Computed values

Within PET-MAD-S 1.6+D3(BJ) (machine-learned potential), a (11-20) slab of rhombohedral AlBAsSb in R3m, #160 (slab thickness = 7.8 Å) is found to have a γ_surf of 1.04 J m⁻².

Within DFT-PBEsol, a (11-20) slab of rhombohedral VSiC2 in R3m, #160 (slab thickness = 6.2 Å) is found to have a γ_surf of 2.32 J m⁻².

The (100) surface of PtCu in C2/m (6.6 Å film) was studied in MEAM (force field), where its γ_surf equals 1.90 J m⁻².

Within PBEsol+D3(BJ), a (001) slab of α-magnesium dihydride in P4_2/mnm, #136 (slab thickness = 4.5 Å) (remark: doubtful: it includes the strain energy of another functional's geometry) is found to have a γ_surf of 1.08 J m⁻².

Within PW91, the (010) surface of Nb2AsP in Imm2 (5.1 Å film) (remark: doubtful: it includes the strain energy of another functional's geometry) is found to have a γ_surf of 2.48 J m⁻².

The (101) surface of Re2B in I4/mcm (8.7 Å film) was studied in PET-OMAD-S (machine-learned potential), where its γ_surf equals 3.38 J m⁻².

A (100) slab of monoclinic Ge4S3Se5 in C2, #5 (slab thickness = 5.1 Å) was studied in PET-OMat-S (machine-learned potential), where its γ_surf equals 0.11 J m⁻².

Within DFT (LDA), the (10-10) surface of InBi in P63/mmc (7.2 Å film) (remark: doubtful: it includes the strain energy of another functional's geometry) is found to have a γ_surf of 0.30 J m⁻².

The (110) surface of zinc-blende AlAs in F-43m (6.1 Å film) was studied in DFT-PBEsol, where its γ_surf equals 0.86 J m⁻².

Experimentally, the (110) surface of GaP (F-43m) has a surface energy of 1.5 J/m² (single crystal, (110) face, indentation bend fracture). Within DFT (LDA), the (110) surface of zinc-blende GaP in F-43m (11.5 Å film) (remark: doubtful: it includes the strain energy of another functional's geometry) is found to have a γ_surf of 1.01 J m⁻².

The (11-20) surface of theta-TaN in P-6m2 (5.9 Å film) was studied in DFT-PBE (remark: doubtful: it includes the strain energy of another functional's geometry), where its γ_surf equals 3.11 J m⁻².

Within MACE-MPA-0 (machine-learned potential), a (100) slab of orthorhombic W5Mo2 in Fmmm, #69 (slab thickness = 7.9 Å) is found to have a γ_surf of 3.81 J m⁻².

Within DFT (LDA), the (100) surface of PbSn4Se5 in I4/mmm (6.3 Å film) is found to have a γ_surf of 0.63 J m⁻².

Within DFT-r2SCAN, a (100) slab of tetragonal GeSi2C2Sn in I-4m2, #119 (slab thickness = 6.9 Å) is found to have a γ_surf of 1.42 J m⁻².

A (110) slab of orthorhombic TiNbCu4 in Amm2, #38 (slab thickness = 5.7 Å) was studied in WC (remark: doubtful: it includes the strain energy of another functional's geometry), where its γ_surf equals 2.50 J m⁻².

Within PET-OMAD-S (machine-learned potential), a (010) slab of orthorhombic Ta3CN2 in Amm2, #38 (slab thickness = 13.8 Å) is found to have a γ_surf of 3.18 J m⁻².